monoclinic Fe2NBr3 (C2/m) was studied in r2SCAN+U+rVV10, where its theoretical minimum direct band gap equals 1.61 eV.